Simulation summary

When La2CrO2I4 in P21/m is calculated with r²SCAN+U, the mean atomic volume is 31.0 Å³ per atom.